{"compound": "perovskite-phase SrZrO3 with 1 calcium substituted for zirconium and 1 oxygen vacancy for every 8 formula units", "system": "lowest-energy configuration found, zero stress, space group P1, pseudocubic axes with a ≤ b ≤ c", "method": "DFT (LDA)", "remark": "not checked against measurements; includes local shifts around the defects", "mean polar displacement of Zr along a [Å]": 0.033, "mean polar displacement of Zr along b [Å]": 0.008, "mean polar displacement of Zr along c [Å]": 0.007}
{"compound": "perovskite BaZrO3 with 1 Ba for Zr and 1 O vacancy in 8 formula units", "system": "lowest arrangement found, stress-free, space group P1, pseudocubic axes a ≤ b ≤ c", "method": "DFT (LDA)", "remark": "not checked against measurements; includes local shifts around the defects", "mean polar displacement of Zr along a [Å]": 0.108, "mean polar displacement of Zr along b [Å]": 0.034, "mean polar displacement of Zr along c [Å]": 0.014}